We ran PBEsol on HSE06 geometries on Al on the Si site complexed with Al on the Si site in 4H-silicon carbide (4H polytype, charge -1, spin 1/2, on the hexagonal site of Si and the hexagonal site of Si, about Cs symmetry, nucleus: Si with 4 C at 1.87 to 1.90 Å, 4.77 Å from the atom with the most spin, mean of 2 alike) (remark: rough, as it's sensitive to the k-mesh; the isotropic part lacks core polarization) and found that its isotropic hyperfine constant a(²⁹Si) is 8.28 MHz and its A_dip(²⁹Si) (A∥ = A_iso + 2A_dip) is -2.47 MHz.